HfVS₄ (space group C2/m, #12), freestanding sheet, 2 layers by PBE+D3(BJ) => cleaving energy 0.50 J/m²
Sb, thin (0001)-oriented layer, about 11 Å thick, with Bi for the outermost Sb by PBE+D3(BJ) (remark: doubtful) => work function Φ 3.94 eV
BaZnO2 (space group P3121), (10-10) surface, 17.0 Å film by PET-OMat-S (machine-learned potential) => surface energy per unit area 0.75 J/m²
Y2TeO6 (space group R-3), (10-11) surface, 14.7 Å film by PBE (remark: doubtful: it includes the strain energy of another functional's geometry) => surface energy per unit area 0.72 J/m²
PbC2O4 (space group P-1), N substituting for C (site 1 of 2), 1 in 8 by HSE06@PBE (remark: doubtful) => computed widest gap in the density of states around EF 2.094 eV
1T-HfSe₂, freestanding sheet, 1 layer by CHGNet 0.3.0+D3(BJ) (machine-learned potential) => cleaving energy 0.44 J/m²
WMoSe₄ (space group Pmmn, #59), freestanding sheet, 1 layer by MACE-MPA-0+D3(BJ) (machine-learned potential) => cleaving energy 0.48 J/m²
NbWS₄ (space group P6̄m2, #187), P replacing S (next to 3 W), 1 in 16 by PBE+D3(BJ) => unit-cell parameter a 3.234 Å, c-axis lattice parameter 11.87 Å, mean dopant-site bond length (CN = 3) 2.429 Å, change in cell volume per atom -0.407 %